First-principles data

Task: estimate the r2SCAN+rVV10 result for C₄H₁₂Sb₁₀S₈ in P1̄ (under 2 GPa).
Answer: electron effective mass 0.75 electron masses

Task: estimate the DFT (r2SCAN) result for Cu₃Ni₂ in Immm (+1% (100) biaxial strain) (remark: doubtful).
Answer: volume 11.2 Å³ per atom

Task: estimate the hybrid DFT (HSE06) result for Al₄Si₂SeS in C2.
Answer: calculated band gap 1.68 eV

Q: What does optB88-vdW give for Sn₄LiKCl₁₀ in I422?
A: The hole mass (harmonic mean over directions) is 1.264 m_e.

Task: estimate the optB86b-vdW result for Co₃Si in Pm3̄m (ferromagnetic).
Answer: density of states within about 0.4 eV of the Fermi level 1.523 states/eV per atom, spin polarisation near the Fermi level -22.96 % and largest spin moment on one atom 0.329 μB

Task: estimate the DFT (PBEsol) result for InYAl2N4 in P3m1 (remark: without LO-TO splitting).
Answer: highest zone-center phonon 771 cm⁻¹

Q: What does DFT (LDA) give for In4NPAs2 in P3m1 (at 2 GPa)?
A: The density of states within about 0.2 eV of the Fermi level is 0.097 states/eV per atom.

Q: What does WC give for Ir₃SmB in Pm3̄m?
A: The calculated band gap is 0.00 eV.